Calculated properties

Task: estimate the r²SCAN result for the As_Si–As_Si defect pair in nickel monosilicide (Pnma) (MnP-type, supercell with 96 lattice sites) (remark: not checked against measurements).
Answer: maximum binding energy among the configurations examined (attraction positive) 0.027 eV

Task: estimate the r2SCAN+rVV10 result for one O atom on free-standing graphene with a single C vacancy whose 3 rim atoms are replaced by N (remark: barely checked against measurements).
Answer: binding energy at the most stable site (relative to the free atom, positive if bound) 2.89 eV, E(adsorbed) − E(sheet) − ½E(O2), deepest site -0.08 eV and ΔE_trap at the deepest site (relative to a pristine-sheet adatom, negative if trapped) -1.09 eV

Task: estimate the r²SCAN result for the Zn_Cu + H_i defect complex in copper (Fm-3m) (108-site supercell, pair separation 2.03 Å, 4 common host neighbors, H coordinated by 5 Cu) (remark: not checked against measurements).
Answer: E_bind (> 0 attractive, < 0 repulsive) -0.136 eV

Task: estimate the RPBE on rescaled r2SCAN geometries result for the Cu-S complex formed by replacing two Ru atoms with one Cu and one S in elemental ruthenium (P63/mmc) (supercell of 96 sites, pair distance 2.86 Å, ideal sites 2.71 Å apart, 3 shared host neighbours) (remark: the same calculation in r2SCAN missed its lab check on indium's pairs in Cu and Ag).
Answer: E_bind (> 0 attractive, < 0 repulsive) 0.299 eV

Q: What does RPBE-D3(0) on r2SCAN+rVV10 geometries give for a single Cl atom with free-standing graphene containing a 21.8° tilt boundary of 5- and 7-membered rings (remark: barely checked against measurements; a lower site may be missing)?
A: The binding energy at the most stable site (relative to the free atom, positive if bound) is 1.06 eV, the E(adsorbed) − E(sheet) − ½E(Cl2), deepest site is 0.24 eV and the ΔE_trap at the deepest site (relative to a pristine-sheet adatom, negative if trapped) is -0.07 eV.

Task: estimate the rev-vdW-DF2 on r2SCAN+rVV10 geometries result for a single Se atom with free-standing divacancy-containing graphene (remark: barely checked against measurements).
Answer: binding energy at the most stable site (relative to the free atom, positive if bound) 4.45 eV

Task: estimate the PBEsol on rescaled r2SCAN geometries result for the F-O pair (F off-centre on a vacant Ir site and O off-centre on a vacant Ir site) in Ir (Fm-3m) (108-site supercell, 2.69 Å apart, on lattice sites 3.85 Å apart, sharing 2 host neighbours, F beside 3 Ir, O beside 3 Ir) (remark: the same calculation in r2SCAN missed its lab check on indium's pairs in Cu and Ag; may include binding to the vacancies beside the guests; the interaction reaches far, so further shells and periodic images may matter).
Answer: E_bind (> 0 attractive, < 0 repulsive) 0.139 eV

Q: What does PBEsol on rescaled r2SCAN geometries give for the W-O pair (W on Al's site and interstitial O) in CuAl2 (I4/mcm) (θ phase structure, 96-site supercell, 3.90 Å apart, sharing no host neighbours, O beside 4 Al) (remark: not checked against measurements; the interaction reaches far, so further shells and periodic images may matter)?
A: The E_bind (> 0 attractive, < 0 repulsive) is -0.081 eV.

Q: What does HSE06+rVV10 on r2SCAN+rVV10 geometries give for one Sc atom on free-standing monolayer 1H-WS2 with O in place of one S of the upper face (remark: the same calculation in r2SCAN+rVV10 missed its lab check)?
A: The binding energy at the most stable site, relative to the free atom (positive = bound) is 2.92 eV, the saddle-point energy for passing through, measured from the free-atom limit is 1.21 eV, the energy of the most strongly bound site measured from the adatom state on the pristine sheet is -1.49 eV and the energy of the penetration transition state referenced to the adatom on the pristine sheet is 2.65 eV.

Task: estimate the PBEsol on rescaled r2SCAN geometries result for the Si-Cl complex formed by replacing two Mo atoms with one Si and one Cl in molybdenum (Im-3m) (108-site cell, d = 4.79 Å (sites 4.46 Å apart), no host neighbours in common) (remark: the same calculation in r2SCAN missed its lab check on indium's pairs in Cu and Ag; may not be converged with the k-mesh).
Answer: E_bind (> 0 attractive, < 0 repulsive) 0.000 eV

Task: estimate the RPBE-D3(0) on r2SCAN+rVV10 geometries result for one C atom on free-standing monolayer 1H-WSe2 with one Se vacancy in the upper face (remark: barely checked against measurements).
Answer: binding energy at the most stable site (relative to the free atom, positive if bound) 7.31 eV

Q: What does r2SCAN+rVV10 give for one Re atom on suspended single-layer 1H-WSe2 with two adjacent Se2 double vacancies, each an empty column (remark: this method missed its lab check; at its deepest site the atom has taken the place of one W, which it pushed off)?
A: The binding energy at the most stable site, relative to the free atom (positive = bound) is 5.87 eV, the ΔE at the most stable site vs. bulk Re is 2.09 eV and the energy of the most strongly bound site measured from the adatom state on the pristine sheet is -5.05 eV.